Relaxed structures from a DFT study of an As dangling bond (backed by two Ga) near the interface of Al2O3 on As-terminated GaAs(001)

They can include metastable forms and reference structures, such as a clean host or a free molecule. Learned potentials proposed many of the starting structures, and made any amorphous part.

A reaction's end (Al56As56FGa48H5O78), relaxed in r2SCAN under constraints:
244
Lattice="11.3358 0 0 0 11.3358 0 -0.0883 -0.3394 31.3893" pbc="T T T"
As 9.627 3.476 0.054
As 3.631 3.533 0.279
As 1.121 6.54 0.273
As 7.539 7.32 0.315
As 0.871 0.415 0.381
H 0.055 5.485 0.523
As 10.327 10.035 0.562
As 4.855 10.168 0.741
As 6.566 0.602 0.918
Ga 8.581 5.297 1.403
Ga 11.166 2.538 1.631
Ga 2.707 5.288 1.696
Ga 5.382 2.692 1.758
Ga 0.04 8.084 1.814
Ga 5.898 8.197 1.881
Ga 2.756 11.038 1.889
Ga 8.577 10.959 2.081
As 7.073 3.994 3.003
As 4.236 6.761 3.048
As 9.841 6.7 3.123
As 1.317 3.873 3.158
As 4.124 1.185 3.286
As 9.937 1.182 3.295
As 1.44 9.505 3.252
As 7.144 9.559 3.452
Ga 5.65 5.353 4.496
Ga 8.413 2.598 4.574
Ga 11.272 5.32 4.561
Ga 2.87 8.096 4.617
Ga 0.003 10.995 4.634
Ga 2.713 2.568 4.684
Ga 8.549 8.067 4.718
Ga 5.606 11.061 4.662
As 7.051 1.147 6.02
As 4.224 3.981 5.995
As 9.852 3.954 6.027
As 1.393 6.713 5.996
As 7.024 6.71 6.043
As 4.212 9.589 6.034
As 1.369 1.084 6.077
As 9.934 9.576 6.054
Ga 11.264 2.513 7.445
Ga 5.623 2.556 7.421
Ga 0.018 8.156 7.435
Ga 5.641 8.186 7.442
Ga 8.477 11.024 7.423
Ga 8.451 5.334 7.472
Ga 2.808 5.353 7.453
Ga 2.805 11.007 7.472
As 4.235 1.122 8.842
As 1.372 3.925 8.849
As 9.895 6.772 8.838
As 7.058 9.611 8.846
As 9.867 1.099 8.873
As 7.031 3.929 8.876
As 4.211 6.792 8.866
As 1.391 9.576 8.869
Ga 2.81 2.525 10.264
Ga 8.445 2.517 10.291
Ga 11.286 5.347 10.263
Ga 5.635 5.381 10.269
Ga 2.802 8.193 10.309
Ga 8.482 8.187 10.255
Ga 11.292 10.988 10.263
Ga 5.655 11.055 10.266
As 1.398 1.071 11.634
As 7.066 1.101 11.732
As 4.219 3.98 11.674
As 9.825 3.982 11.686
As 1.372 6.743 11.692
As 7.073 6.777 11.685
As 9.861 9.592 11.698
As 4.223 9.655 11.675
Ga 11.266 2.491 12.954
Ga 5.673 8.249 13.037
Ga 5.668 2.605 13.082
Ga 2.798 5.357 13.136
Ga 11.252 8.129 13.085
Ga 2.82 11.061 13.131
Ga 8.425 5.379 13.205
Ga 8.478 11.003 13.172
As 1.335 3.826 14.393
As 1.355 9.547 14.438
As 9.972 1.114 14.459
As 4.234 1.257 14.484
As 4.286 6.864 14.47
As 7.015 3.943 14.648
As 9.871 6.787 14.631
As 7.016 9.572 14.578
Ga 5.668 -0.148 15.861
Ga 11.206 5.109 15.852
Ga 2.839 8.263 15.877
Ga 0.079 11.025 15.889
Ga 8.599 2.5 15.95
Ga 2.732 2.563 15.985
Ga 5.459 5.359 16.016
Ga 8.494 8.259 16.106
As 1.863 6.192 16.936
As 3.712 10.256 17.149
As 9.525 10.194 17.151
As 1.808 0.647 17.379
As 7.258 0.974 17.418
H 6.306 2.334 17.427
As 10.153 3.618 17.437
As 3.602 4.472 17.409
As 7.058 6.684 17.509
H 5.336 1.997 18.018
H 1.374 6.447 18.343
F 4.433 1.844 18.535
Al 8.72 5.191 18.582
Al 10.012 9.851 19.432
Al 4.267 10.235 19.517
O 9.75 6.09 19.696
Al 6.399 7.369 19.737
O 10.887 8.332 19.937
O 5.061 8.69 20.012
O 8.223 4.289 20.137
O 5.393 0.191 20.176
O 2.227 7.464 20.234
O 8.388 10.116 20.159
O 2.58 10.3 20.173
O 2.681 1.968 20.338
Al 1.463 0.562 20.449
Al 4.45 1.786 20.429
O 5.509 3.262 20.444
Al 1.189 9.061 20.39
O 0.056 10.641 20.427
Al 7.245 0.073 20.465
O 5.136 6.231 20.468
O 8.224 1.563 20.609
O 0.226 1.944 20.637
O 0.355 4.609 20.633
Al 3.937 7.516 20.708
Al 7.253 3.061 20.846
O 2.845 4.665 20.827
Al 1.551 5.885 20.803
O 7.754 7.713 20.807
Al 9.89 4.733 20.935
Al 9.605 7.4 20.915
Al 1.522 3.243 20.969
Al 4.596 4.674 21.151
Al 9.964 1.636 21.321
Al 7.884 9.173 21.92
O 9.681 3.249 22.094
O 9.74 6.035 22.178
O 9.624 8.867 22.165
O 1.066 9.029 22.166
O 7.234 10.855 22.22
O 1.758 0.574 22.314
O 4.426 1.677 22.274
O 3.762 7.695 22.444
Al 10.943 10.103 22.403
O 10.131 0.373 22.525
O 1.323 6.348 22.52
O 7.012 2.903 22.623
O 1.478 3.422 22.908
O 4.844 4.515 22.868
Al 3.432 0.387 22.988
Al 2.071 7.893 23.026
O 4.149 10.222 22.968
O 6.677 8.464 23.182
Al 4.937 8.781 23.278
Al 5.423 2.595 23.423
Al 8.565 3.041 23.453
Al 1.362 1.773 23.59
Al 1.313 5.039 23.715
Al 7.521 0.201 23.831
Al 9.541 5.918 23.904
O 11.215 10.305 24.203
O 8.646 1.53 24.275
O 6.004 0.92 24.38
O 8.501 4.497 24.39
O 2.784 1.125 24.49
O 8.758 7.371 24.472
Al 10.062 0.384 24.558
O -0.018 1.772 24.628
Al 4.601 5.035 24.6
O 2.761 5.589 24.599
O 8.672 10.388 24.611
O 11.103 5.354 24.658
O 2.062 8.458 24.683
Al 6.733 7.637 24.842
O 4.939 3.294 24.948
O 6.286 5.907 25.039
O 4.924 8.214 24.951
Al 9.122 8.855 25.371
Al 0.784 9.493 25.414
Al 3.488 8.985 25.817
Al 7.506 4.875 25.855
Al 5.608 0.352 26.013
O 4.256 10.573 25.971
Al 2.864 0.531 26.179
O 7.567 8.491 26.282
O 10.736 8.722 26.31
Al -0.01 1.969 26.408
Al 2.735 6.016 26.389
O 1.914 10.337 26.399
O 10.314 0.495 26.52
O 4.151 5.02 26.497
Al 10.825 5.107 26.488
O 8.996 5.611 26.626
Al 4.731 3.364 26.725
O 4.461 1.5 26.85
O 1.72 1.858 26.823
O 6.996 0.047 26.933
O 10.621 3.454 26.97
O 6.556 3.81 26.967
O 1.138 5.601 26.973
O 3.169 7.667 26.979
Al 7.708 8.381 28.009
Al 11.117 8.667 28.127
Al 10.335 0.301 28.289
O 3.754 3.137 28.431
Al 8.839 5.641 28.405
O 7.421 6.716 28.506
Al 1.745 2.354 28.57
O 9.405 8.586 28.634
Al 6.947 0.122 28.651
O 11.212 1.76 28.729
Al 6.815 3.555 28.741
O 10.554 5.499 28.687
O 1.045 7.607 28.696
O 0.198 10.325 28.677
Al 4.447 1.38 28.754
Al 2.964 7.696 28.772
O 8.485 4.003 28.882
Al 1.05 5.727 28.913
O 5.145 -0.255 28.994
O 6.238 1.915 28.998
O 8.805 -0.001 29.123
O 2.667 0.877 29.08
Al 10.552 3.523 29.078
O 2.915 5.885 29.081
O 1.073 3.884 29.153
O 7.105 9.522 29.235
O 4.844 7.777 29.301
O 5.665 4.843 29.404
O 2.946 9.417 29.385
Al 3.906 4.477 29.637
Al 1.754 10.735 29.566
Al 4.763 9.535 29.744
Al 6.105 6.553 29.754
Al 8.796 9.713 29.974
H 6.852 0.428 30.85

A reaction's end (Al56As56FGa48H5O78), relaxed in r2SCAN:
244
Lattice="11.3358 0 0 0 11.3358 0 -0.0883 -0.3394 31.3893" pbc="T T T"
As 9.625 3.47 0.054
As 3.637 3.529 0.271
As 1.122 6.533 0.273
As 7.539 7.307 0.314
As 0.871 0.404 0.383
H 0.056 5.477 0.512
As 10.325 10.023 0.557
As 4.855 10.154 0.741
As 6.564 0.589 0.923
Ga 8.577 5.282 1.405
Ga 11.162 2.521 1.63
Ga 2.704 5.273 1.697
Ga 5.38 2.679 1.76
Ga 0.037 8.07 1.817
Ga 5.897 8.179 1.88
Ga 2.755 11.021 1.891
Ga 8.576 10.941 2.083
As 7.073 3.973 3.01
As 4.237 6.741 3.052
As 9.841 6.68 3.127
As 1.317 3.852 3.158
As 4.125 1.167 3.288
As 9.938 1.162 3.298
As 1.441 9.486 3.255
As 7.144 9.538 3.454
Ga 5.649 5.33 4.502
Ga 8.413 2.573 4.582
Ga 11.272 5.295 4.565
Ga 2.869 8.073 4.622
Ga 0.003 10.973 4.639
Ga 2.712 2.545 4.688
Ga 8.548 8.045 4.722
Ga 5.606 11.037 4.666
As 7.053 1.117 6.029
As 9.855 3.926 6.035
As 4.226 3.953 6.001
As 1.396 6.683 6.004
As 7.027 6.684 6.049
As 4.216 9.561 6.04
As 1.373 1.057 6.083
As 9.937 9.549 6.059
Ga 5.623 2.523 7.43
Ga 0.018 8.125 7.442
Ga 8.48 10.991 7.433
Ga 11.268 2.482 7.454
Ga 2.81 5.32 7.462
Ga 8.452 5.305 7.479
Ga 5.643 8.155 7.451
Ga 2.807 10.976 7.479
As 9.898 6.738 8.849
As 4.237 1.088 8.854
As 9.875 1.063 8.882
As 1.377 3.889 8.862
As 7.037 3.893 8.883
As 4.218 6.752 8.876
As 1.397 9.54 8.877
As 7.065 9.574 8.859
Ga 2.809 2.484 10.283
Ga 8.456 2.483 10.299
Ga 5.639 5.335 10.282
Ga 11.289 5.311 10.274
Ga 8.483 8.143 10.274
Ga 2.805 8.15 10.315
Ga 11.297 10.946 10.275
Ga 5.663 11.02 10.275
As 1.395 1.027 11.657
As 7.078 1.069 11.737
As 4.223 3.935 11.693
As 9.835 3.943 11.703
As 1.377 6.701 11.705
As 7.084 6.714 11.705
As 9.869 9.548 11.712
As 4.234 9.609 11.675
Ga 11.263 2.451 12.984
Ga 5.673 8.189 13.033
Ga 5.687 2.568 13.1
Ga 11.253 8.076 13.104
Ga 2.83 11.005 13.133
Ga 2.792 5.306 13.154
Ga 8.44 5.32 13.244
Ga 8.489 10.971 13.175
As 1.347 3.766 14.429
As 1.365 9.497 14.449
As 9.957 1.085 14.495
As 4.263 1.186 14.48
As 4.28 6.815 14.478
As 7.042 9.504 14.548
As 7.02 3.888 14.695
As 9.898 6.726 14.666
Ga 5.649 11.051 15.836
Ga 11.205 5.021 15.91
Ga 2.815 8.177 15.897
Ga 0.107 11.001 15.883
Ga 8.563 2.413 16.048
Ga 2.8 2.507 15.985
Ga 5.489 5.357 16.037
Ga 8.522 8.236 16.104
As 1.887 6.079 16.988
As 3.696 10.191 17.145
As 9.567 10.164 17.133
As 1.852 0.618 17.382
As 3.672 4.381 17.427
As 7.169 0.786 17.462
As 10.107 3.582 17.512
As 7.061 6.746 17.497
H 5.88 1.794 17.599
H 6.407 2.9 17.898
F 6.736 3.77 18.247
H 1.418 6.335 18.404
Al 8.638 5.178 18.623
Al 10.037 9.858 19.412
Al 4.247 10.275 19.496
O 9.734 6.113 19.676
Al 6.397 7.412 19.72
O 10.901 8.343 19.941
O 5.068 8.748 20.023
O 5.318 0.307 20.09
O 8.42 10.15 20.13
O 2.236 7.501 20.23
O 2.579 10.324 20.174
Al 7.269 0.131 20.306
O 2.721 1.991 20.275
O 8.198 4.393 20.263
Al 1.475 0.579 20.418
O 5.131 6.267 20.448
Al 1.193 9.083 20.389
O 0.066 10.663 20.406
O 8.235 1.627 20.544
O 5.447 3.247 20.476
Al 4.43 1.794 20.605
O 0.255 1.97 20.608
O 0.357 4.641 20.626
Al 3.944 7.562 20.703
Al 7.224 3.097 20.816
O 2.841 4.693 20.813
Al 1.548 5.921 20.788
O 7.749 7.759 20.791
Al 1.53 3.276 20.943
Al 9.893 4.776 20.942
Al 9.597 7.426 20.899
Al 4.588 4.714 21.149
Al 9.977 1.677 21.285
Al 7.881 9.241 21.87
O 9.716 3.272 22.091
O 9.616 8.909 22.147
O 7.206 10.925 22.125
O 9.764 6.083 22.177
O 1.067 9.064 22.165
O 1.763 0.618 22.291
O 4.387 1.69 22.372
O 3.768 7.719 22.44
Al 10.937 10.134 22.387
O 10.134 0.411 22.492
O 1.332 6.377 22.51
O 7.009 2.902 22.602
O 1.485 3.448 22.89
O 4.848 4.553 22.865
Al 3.391 0.381 23.037
Al 2.075 7.923 23.018
O 4.142 10.24 22.959
O 6.687 8.527 23.17
Al 4.944 8.806 23.269
Al 8.571 3.068 23.423
Al 5.45 2.6 23.457
Al 1.341 1.805 23.576
Al 1.315 5.065 23.702
Al 7.515 0.231 23.758
Al 9.542 5.946 23.896
O 8.637 1.555 24.244
O 11.213 10.347 24.191
O 6.014 0.938 24.377
O 8.497 4.521 24.369
Al 10.048 0.418 24.54
O 2.731 1.127 24.509
O 8.751 7.397 24.463
O -0.038 1.812 24.615
Al 4.604 5.065 24.596
O 11.104 5.376 24.649
O 2.759 5.61 24.596
O 8.66 10.418 24.564
O 2.063 8.494 24.675
Al 6.745 7.667 24.823
O 4.929 8.236 24.94
O 4.945 3.323 24.953
O 6.29 5.936 25.032
Al 9.117 8.893 25.346
Al 0.781 9.53 25.404
Al 7.507 4.897 25.843
Al 3.491 9 25.81
Al 5.613 0.363 26.009
O 4.249 10.594 25.959
Al 2.854 0.548 26.198
O 7.57 8.525 26.268
O 10.729 8.755 26.291
Al -0.018 1.993 26.396
Al 2.732 6.032 26.385
O 1.907 10.353 26.411
O 10.305 0.52 26.509
O 4.153 5.044 26.494
Al 10.825 5.124 26.478
O 8.998 5.629 26.616
Al 4.732 3.388 26.73
O 4.461 1.516 26.844
O 1.707 1.879 26.826
O 6.992 0.056 26.939
O 10.616 3.474 26.968
O 6.561 3.832 26.962
O 1.135 5.616 26.97
O 3.168 7.683 26.97
Al 7.708 8.404 27.994
Al 11.117 8.688 28.11
Al 10.33 0.32 28.281
O 3.76 3.156 28.426
Al 8.839 5.663 28.396
O 7.42 6.738 28.493
Al 1.725 2.365 28.573
O 9.405 8.604 28.62
Al 6.944 0.139 28.655
O 11.203 1.778 28.734
Al 6.818 3.573 28.736
O 10.551 5.519 28.688
O 1.042 7.625 28.686
O 0.193 10.344 28.67
Al 4.446 1.401 28.753
Al 2.963 7.711 28.765
O 8.488 4.025 28.881
Al 1.046 5.744 28.91
O 5.142 -0.236 29
O 6.24 1.933 28.995
O 8.804 0.015 29.121
O 2.661 0.892 29.07
Al 10.543 3.543 29.079
O 2.913 5.901 29.077
O 1.067 3.9 29.153
O 7.106 9.535 29.232
O 4.845 7.792 29.293
O 5.666 4.861 29.396
O 2.946 9.432 29.378
Al 3.908 4.493 29.635
Al 1.751 10.746 29.559
Al 6.107 6.57 29.744
Al 4.762 9.549 29.742
Al 8.801 9.728 29.963
H 6.855 0.416 30.856

A reaction's end (Al56As56FGa48H5O78), relaxed in r2SCAN:
244
Lattice="11.3358 0 0 0 11.3358 0 -0.0883 -0.3394 31.3893" pbc="T T T"
As 9.632 3.466 0.052
As 3.635 3.522 0.28
As 1.125 6.528 0.275
As 7.547 7.312 0.312
As 0.878 0.407 0.381
H 0.061 5.474 0.53
As 10.334 10.027 0.56
As 4.865 10.159 0.739
As 6.575 0.594 0.917
Ga 8.591 5.288 1.396
Ga 11.177 2.526 1.623
Ga 2.717 5.279 1.694
Ga 5.392 2.684 1.752
Ga 0.048 8.078 1.81
Ga 5.909 8.19 1.878
Ga 2.767 11.029 1.882
Ga 8.587 10.95 2.079
As 7.085 3.984 2.996
As 4.25 6.751 3.043
As 9.852 6.689 3.118
As 1.327 3.861 3.153
As 1.455 9.495 3.245
As 4.135 1.176 3.28
As 9.95 1.173 3.291
As 7.156 9.55 3.45
Ga 5.666 5.343 4.486
Ga 8.427 2.589 4.565
Ga 11.285 5.309 4.552
Ga 2.885 8.086 4.608
Ga 0.018 10.984 4.624
Ga 2.725 2.557 4.676
Ga 8.564 8.056 4.71
Ga 5.618 11.054 4.654
As 7.067 1.138 6.01
As 9.867 3.942 6.019
As 4.242 3.968 5.981
As 1.411 6.7 5.985
As 7.042 6.698 6.035
As 4.228 9.578 6.025
As 9.953 9.563 6.043
As 1.386 1.069 6.069
Ga 5.64 2.546 7.41
Ga 11.28 2.498 7.432
Ga 2.829 5.338 7.434
Ga 0.038 8.143 7.422
Ga 5.661 8.177 7.429
Ga 8.495 11.013 7.404
Ga 8.47 5.323 7.463
Ga 2.822 10.993 7.464
As 4.257 1.108 8.83
As 1.397 3.908 8.828
As 4.233 6.775 8.845
As 9.919 6.759 8.828
As 7.084 9.602 8.83
As 9.885 1.083 8.857
As 7.05 3.918 8.867
As 1.41 9.559 8.86
Ga 2.828 2.507 10.247
Ga -0.019 5.326 10.24
Ga 8.51 8.181 10.239
Ga -0.03 10.97 10.249
Ga 8.463 2.498 10.274
Ga 5.661 5.38 10.256
Ga 2.827 8.169 10.288
Ga 5.685 11.045 10.25
As 1.413 1.052 11.615
As 4.258 9.627 11.642
As 7.093 1.087 11.726
As 4.245 3.967 11.65
As 9.856 3.961 11.656
As 1.399 6.72 11.677
As 7.101 6.778 11.672
As 9.882 9.578 11.694
Ga 11.266 2.455 12.939
Ga 5.722 8.266 13.032
Ga 5.692 2.605 13.063
Ga 2.828 5.331 13.114
Ga 11.281 8.106 13.069
Ga 2.841 11.018 13.078
Ga 8.47 5.369 13.161
Ga 8.501 10.989 13.179
As 4.262 1.199 14.418
As 1.344 3.802 14.371
As 4.325 6.855 14.447
As 1.403 9.508 14.409
As 10.002 1.084 14.471
As 7.098 3.92 14.604
As 9.899 6.766 14.613
As 7.034 9.587 14.606
Ga 11.202 5.07 15.846
Ga 5.696 -0.094 15.901
Ga 2.653 2.343 15.871
Ga 5.683 5.452 15.933
Ga 2.916 8.281 15.874
Ga 0.113 10.955 15.87
Ga 8.61 2.435 15.985
Ga 8.553 8.268 16.094
As 1.891 6.183 16.903
As 3.651 4.409 16.99
As 9.595 10.153 17.154
As 3.741 10.255 17.151
As 1.809 0.589 17.376
As 7.104 1.177 17.446
H 6.147 2.376 17.447
As 10.176 3.601 17.442
As 7.115 6.707 17.531
H 1.607 6.252 18.384
H 3.771 4.319 18.485
F 4.307 1.716 18.597
Al 8.736 5.163 18.593
Al 10.012 9.84 19.443
Al 4.273 10.268 19.527
O 9.736 6.082 19.712
Al 6.377 7.378 19.749
O 10.883 8.323 19.966
O 5.042 8.69 20.001
O 8.218 4.267 20.134
O 5.413 0.157 20.218
O 2.207 7.471 20.235
O 8.386 10.117 20.161
O 2.574 10.32 20.177
Al 4.413 1.796 20.308
O 2.616 1.991 20.399
O 5.477 3.294 20.432
O 5.107 6.231 20.447
Al 1.183 9.073 20.401
O 0.049 10.64 20.44
Al 7.231 0.064 20.487
Al 1.439 0.577 20.506
O 8.203 1.558 20.633
O 0.181 1.944 20.665
O 0.332 4.619 20.66
Al 3.918 7.526 20.708
Al 7.211 3.051 20.828
O 2.828 4.685 20.799
Al 1.527 5.898 20.824
O 7.739 7.711 20.81
Al 9.596 7.396 20.929
Al 1.48 3.248 21
Al 9.867 4.726 20.961
Al 4.575 4.678 21.168
Al 9.927 1.634 21.35
Al 7.875 9.167 21.931
O 9.663 3.253 22.118
O 4.415 1.682 22.24
O 9.718 6.034 22.194
O 9.613 8.858 22.179
O 1.061 9.035 22.178
O 7.237 10.841 22.239
O 1.732 0.561 22.351
O 3.753 7.699 22.444
Al 10.93 10.098 22.418
O 10.111 0.363 22.544
O 1.315 6.356 22.538
O 6.984 2.916 22.616
O 1.463 3.433 22.928
O 4.815 4.537 22.878
Al 3.435 0.403 22.974
Al 2.067 7.902 23.039
O 4.122 10.22 22.997
O 6.664 8.455 23.187
Al 4.926 8.785 23.285
Al 5.395 2.588 23.406
Al 8.529 3.046 23.458
Al 1.363 1.779 23.612
Al 1.3 5.048 23.736
Al 7.51 0.199 23.842
Al 9.525 5.916 23.92
O 11.194 10.292 24.219
O 8.629 1.534 24.28
O 5.987 0.913 24.379
O 8.482 4.498 24.402
O 2.798 1.141 24.493
O 8.745 7.372 24.485
Al 10.049 0.385 24.562
O -0.025 1.767 24.639
Al 4.591 5.038 24.61
O 2.751 5.594 24.614
O 8.659 10.391 24.63
O 11.089 5.358 24.673
O 2.052 8.456 24.699
O 4.94 3.295 24.944
Al 6.723 7.637 24.85
O 4.915 8.214 24.958
O 6.274 5.91 25.054
Al 9.115 8.858 25.381
Al 0.774 9.492 25.426
Al 3.482 8.985 25.824
Al 7.493 4.875 25.865
Al 5.601 0.349 26.014
O 4.249 10.57 25.989
Al 2.861 0.533 26.178
O 7.557 8.492 26.292
O 10.728 8.716 26.324
Al -0.018 1.965 26.418
Al 2.729 6.015 26.401
O 1.903 10.345 26.404
O 10.303 0.494 26.529
O 4.143 5.013 26.505
Al 10.816 5.107 26.502
O 8.987 5.607 26.636
Al 4.726 3.358 26.722
O 1.716 1.86 26.825
O 6.989 0.052 26.936
O 4.458 1.5 26.853
O 10.616 3.451 26.985
O 6.547 3.806 26.974
O 1.131 5.599 26.983
O 3.164 7.666 26.988
Al 7.7 8.376 28.016
Al 11.11 8.66 28.137
Al 10.331 0.295 28.296
O 3.746 3.132 28.436
Al 8.832 5.637 28.414
O 7.413 6.71 28.511
Al 1.746 2.353 28.571
O 9.397 8.58 28.644
Al 6.942 0.122 28.653
O 11.213 1.752 28.736
Al 6.808 3.552 28.746
O 10.549 5.496 28.692
O 1.041 7.604 28.708
O 0.193 10.318 28.684
Al 4.443 1.377 28.756
Al 2.96 7.693 28.78
O 8.477 4.001 28.893
Al 1.046 5.723 28.919
O 5.142 -0.256 28.998
O 6.233 1.912 29.007
O 8.799 -0.007 29.13
O 2.665 0.874 29.082
Al 10.552 3.516 29.076
O 2.911 5.881 29.085
O 1.071 3.879 29.159
O 7.096 9.517 29.242
O 4.841 7.769 29.308
O 5.659 4.839 29.411
O 2.948 9.414 29.389
Al 3.901 4.472 29.638
Al 1.754 10.73 29.561
Al 4.769 9.53 29.742
Al 6.1 6.547 29.759
Al 8.789 9.708 29.98
H 6.861 0.421 30.851

A reaction's end (Al56As56FGa48H5O78), relaxed in r2SCAN:
244
Lattice="11.3358 0 0 0 11.3358 0 -0.0883 -0.3394 31.3893" pbc="T T T"
As 9.63 3.468 0.042
As 3.633 3.524 0.272
As 1.119 6.529 0.265
As 7.539 7.31 0.312
As 0.874 0.41 0.375
H 0.055 5.474 0.516
As 10.328 10.031 0.554
As 4.858 10.161 0.735
As 6.569 0.595 0.913
Ga 8.582 5.286 1.4
Ga 11.169 2.531 1.626
Ga 2.71 5.279 1.692
Ga 5.385 2.683 1.755
Ga 0.041 8.076 1.81
Ga 5.9 8.189 1.88
Ga 2.759 11.03 1.886
Ga 8.58 10.951 2.08
As 7.077 3.982 3.002
As 4.24 6.75 3.047
As 9.845 6.688 3.12
As 1.321 3.862 3.155
As 1.445 9.494 3.247
As 4.128 1.175 3.284
As 9.943 1.173 3.293
As 7.148 9.549 3.451
Ga 5.656 5.341 4.498
Ga 8.418 2.586 4.578
Ga 11.277 5.308 4.563
Ga 2.874 8.085 4.618
Ga 0.009 10.984 4.634
Ga 2.718 2.557 4.686
Ga 8.554 8.055 4.718
Ga 5.611 11.051 4.665
As 7.058 1.134 6.024
As 9.859 3.94 6.03
As 4.232 3.966 5.997
As 1.4 6.699 6
As 7.032 6.696 6.045
As 4.219 9.575 6.036
As 1.377 1.07 6.079
As 9.943 9.561 6.054
Ga 5.63 2.541 7.431
Ga 0.024 8.141 7.443
Ga 5.649 8.171 7.447
Ga 8.485 11.008 7.426
Ga 11.272 2.496 7.45
Ga 2.816 5.336 7.457
Ga 8.459 5.32 7.479
Ga 2.812 10.992 7.479
As 9.903 6.754 8.848
As 4.245 1.102 8.851
As 9.876 1.08 8.876
As 1.384 3.905 8.853
As 7.041 3.914 8.886
As 4.222 6.773 8.869
As 1.4 9.558 8.877
As 7.07 9.593 8.851
Ga 2.819 2.504 10.277
Ga 8.454 2.494 10.3
Ga 11.297 5.324 10.271
Ga 5.646 5.369 10.284
Ga 2.813 8.171 10.316
Ga 8.491 8.169 10.27
Ga 5.67 11.033 10.277
Ga 11.298 10.968 10.274
As 1.404 1.048 11.647
As 7.079 1.08 11.745
As 4.233 3.959 11.683
As 9.839 3.954 11.693
As 1.383 6.72 11.698
As 7.082 6.764 11.707
As 4.242 9.625 11.681
As 9.869 9.574 11.714
Ga 11.269 2.461 12.979
Ga 5.683 2.587 13.098
Ga 2.808 5.331 13.146
Ga 11.264 8.104 13.094
Ga 5.688 8.238 13.076
Ga 2.836 11.028 13.127
Ga 8.438 5.348 13.21
Ga 8.485 10.982 13.199
As 1.352 3.796 14.407
As 1.392 9.505 14.44
As 9.981 1.087 14.494
As 4.245 1.218 14.48
As 4.295 6.824 14.496
As 9.889 6.749 14.632
As 7.019 9.574 14.622
As 7.049 3.907 14.663
Ga 5.681 -0.116 15.923
Ga 11.229 5.081 15.867
Ga 2.857 8.222 15.915
Ga 0.091 10.958 15.881
Ga 8.595 2.438 16.016
Ga 2.767 2.521 15.978
Ga 5.489 5.313 16.023
Ga 8.516 8.223 16.101
As 1.9 6.125 16.983
As 9.587 10.11 17.143
As 3.717 10.226 17.157
As 1.804 0.612 17.369
As 3.648 4.386 17.428
As 7.127 1.117 17.488
As 10.167 3.612 17.457
As 7.055 6.674 17.508
H 6.176 2.321 17.554
H 1.398 6.337 18.4
F 4.313 1.59 18.649
Al 8.723 5.196 18.567
H 2.667 2.276 19.252
Al 10.043 9.806 19.404
Al 4.301 10.253 19.507
O 9.72 6.113 19.698
Al 6.401 7.365 19.734
O 10.921 8.312 19.994
O 5.067 8.687 20.01
O 8.222 4.295 20.129
O 5.475 0.116 20.239
O 2.653 2.1 20.224
O 2.244 7.505 20.243
O 8.442 10.092 20.156
O 2.599 10.357 20.178
Al 4.585 1.735 20.34
Al 7.308 0.058 20.422
Al 1.41 0.544 20.406
O 5.524 3.272 20.412
Al 1.214 9.083 20.398
O 0.055 10.64 20.407
O 5.127 6.224 20.463
O 8.258 1.565 20.606
O 0.23 1.976 20.628
O 0.314 4.668 20.658
Al 3.952 7.524 20.717
Al 7.261 3.054 20.813
O 2.801 4.689 20.838
Al 1.525 5.942 20.789
O 7.743 7.717 20.822
Al 9.848 4.757 20.938
Al 9.597 7.407 20.93
Al 1.427 3.326 21.053
Al 4.574 4.663 21.118
Al 9.965 1.648 21.321
Al 7.886 9.175 21.926
O 9.686 3.261 22.095
O 1.81 0.696 22.227
O 4.405 1.7 22.193
O 9.71 6.043 22.19
O 9.623 8.856 22.195
O 1.094 9.085 22.176
O 7.285 10.863 22.207
Al 10.927 10.091 22.415
O 10.17 0.385 22.518
O 1.306 6.39 22.519
O 3.77 7.7 22.453
O 7.008 2.906 22.594
O 4.82 4.495 22.842
O 1.449 3.457 22.927
Al 3.447 0.409 22.95
Al 2.08 7.923 23.028
O 4.126 10.228 22.962
O 6.673 8.487 23.191
Al 4.935 8.799 23.281
Al 5.404 2.624 23.37
Al 8.552 3.048 23.439
Al 1.362 1.788 23.587
Al 1.291 5.09 23.726
Al 7.521 0.205 23.817
Al 9.519 5.926 23.915
O 11.227 10.321 24.205
O 5.988 0.917 24.34
O 8.646 1.534 24.256
O 8.484 4.498 24.384
O 2.781 1.12 24.459
O 8.734 7.378 24.482
Al 10.064 0.393 24.56
O -0.015 1.781 24.625
Al 4.591 5.036 24.582
O 2.758 5.609 24.589
O 8.679 10.398 24.61
O 11.086 5.382 24.667
O 2.058 8.465 24.691
Al 6.725 7.645 24.843
O 4.936 3.292 24.922
O 6.271 5.911 25.023
O 4.919 8.226 24.953
Al 9.109 8.863 25.377
Al 0.781 9.501 25.421
Al 7.49 4.877 25.846
Al 3.486 8.993 25.819
Al 5.603 0.363 25.985
O 4.252 10.583 25.954
Al 2.863 0.537 26.162
O 7.554 8.503 26.287
O 10.728 8.727 26.309
Al -0.01 1.977 26.41
Al 2.737 6.024 26.386
O 1.913 10.347 26.4
O 10.314 0.5 26.509
O 4.145 5.015 26.477
Al 10.816 5.122 26.504
O 8.977 5.614 26.618
Al 4.726 3.363 26.704
O 4.457 1.507 26.83
O 1.726 1.871 26.802
O 6.989 0.066 26.911
O 10.613 3.461 26.963
O 6.545 3.809 26.955
O 1.141 5.604 26.965
O 3.171 7.672 26.978
Al 7.7 8.381 28.012
Al 11.111 8.665 28.129
Al 10.336 0.3 28.278
O 3.743 3.137 28.419
Al 8.828 5.642 28.398
O 7.412 6.716 28.503
Al 6.942 0.125 28.631
Al 1.758 2.364 28.553
O 9.398 8.586 28.632
Al 4.444 1.379 28.741
O 11.219 1.76 28.702
Al 6.808 3.556 28.731
O 10.551 5.506 28.652
O 1.044 7.608 28.692
O 0.195 10.324 28.67
Al 2.965 7.698 28.772
O 8.478 4.005 28.874
Al 1.051 5.729 28.909
O 5.141 -0.256 28.975
O 6.232 1.915 28.985
O 8.802 0.002 29.105
O 2.665 0.878 29.062
Al 10.552 3.518 29.063
O 1.069 3.886 29.14
O 2.916 5.885 29.072
O 7.101 9.53 29.229
O 4.843 7.777 29.299
O 5.66 4.842 29.393
O 2.946 9.42 29.379
Al 3.903 4.474 29.632
Al 1.754 10.737 29.558
Al 4.765 9.538 29.739
Al 6.099 6.55 29.755
Al 8.793 9.722 29.969
H 6.854 0.421 30.844
